DFT results

Crystal; Symmetry; Case; Theory; Nearest-neighbor Ar-O distance (charge state +1) [angstrom]; Nearest-neighbor Ar-F distance (charge state 0) [angstrom]; Nearest-neighbor Ar-F distance (charge state -2) [angstrom]
rhombohedral YOF; R-3m; interstitial Ar; DD-RSH-CAM; 2.23; 2.45; 2.46